Simulation summary

Task: estimate the GGA-PBE result for Zr3Ta2ReSi3 (P4/nmm).
Answer: ΔEf -0.67 eV atom⁻¹